Calculated properties

crystal  system  theory  remark  isotropic ²⁷Al hyperfine coupling a [MHz]  axial ²⁷Al hyperfine coupling b (A∥ = a + 2b) [MHz]
corundum (Al2O3)  missing Al atom neighboring the H interstitial, charge -1, spin 1/2, about C1 symmetry, nucleus: Al with 6 O at 1.75 to 2.08 Å, 1.94 Å from the atom with the most spin  r²SCAN on HSE06 geometries  the isotropic part lacks core polarization  -14.1  0.93
AlN  missing Al atom, charge -2, spin 1/2, about Cs symmetry, nucleus: Al with 4 N at 1.88 to 1.90 Å, 4.62 Å from the atom with the most spin, mean of 2 alike  PBEsol on HSE06 geometries  the isotropic part lacks core polarization  -0.38  1.20